Simulation summary

With transition-state theory on RPBE//r2SCAN+rVV10, we obtain for the reaction CH3* + H* → CH4(g) (recombinative desorption) at two top atoms that surface each other across a trough (Si-CH3 and Ge-H) on Si(110) (rest of the surface covered with H) (slab area 1.25 nm² per cell) (remark: r2SCAN+rVV10 missed its lab check on barriers) a log10 of the rate constant of crossing the barrier in s⁻¹ (from the start of the path, 400 °C) of -5.3, a log10 of the rate constant of crossing the barrier in s⁻¹ (from the start of the path, 600 °C) of -1.0, a log10 of the rate constant of crossing the barrier in s⁻¹ (from the start of the path, 800 °C) of 1.6 and a log10 of the rate constant of crossing the barrier in s⁻¹ (from the start of the path, 1000 °C) of 3.4. With transition-state theory on HSE06-D3(BJ)//r2SCAN+rVV10, we obtain for the etch step (*Si)2SiF2 + HF(g) + H2O(g) → (*Si)SiF3 + *SiH + H2O(g) (HF breaking the Si-Si back bond, with H2O as the proton's relay; once the site has reacted with 1 HF) on Si(100)-(2×1), with one H on each dimer atom (1.18 nm² cell) (remark: r2SCAN+rVV10 missed its lab check on barriers) a common logarithm of the elementary-step rate constant in s⁻¹ at 25 °C, referenced to the adsorbed state of -11.3, a common logarithm of the elementary-step rate constant in s⁻¹ at 250 °C, referenced to the adsorbed state of -1.8 and a common logarithm of the elementary-step rate constant in s⁻¹ at 600 °C, referenced to the adsorbed state of 3.2. With transition-state theory on HSE06-D3(BJ)//r2SCAN+rVV10 with a CCSD(T) cluster correction, we obtain for the etch step (*O)2Si(CH3)2 + HF(g) + H2O(g) → (*O)SiF(CH3)2 + *OH + H2O(g) (HF breaking the Si-O back bond, with H2O as the proton's relay) on amorphous SiO2 with 4.1 Si-CH3 per nm² (at the Si that starts bonded to O at 1.64, O at 1.65, C at 1.84 and C at 1.85 Å, whose 1.65 Å bond breaks, 1.45 nm² cell) (remark: r2SCAN+rVV10 missed its lab check on barriers; a lower adsorbed state, with the proton already passed, may exist; may include the release of crowding strain; one patch of a glass that a learned potential made; one site of one small amorphous model) a decadic logarithm of the barrier-crossing rate constant in s⁻¹ from the adsorbed state at 25 °C of -14.1, a decadic logarithm of the barrier-crossing rate constant in s⁻¹ from the adsorbed state at 250 °C of -3.5 and a decadic logarithm of the barrier-crossing rate constant in s⁻¹ from the adsorbed state at 600 °C of 2.0.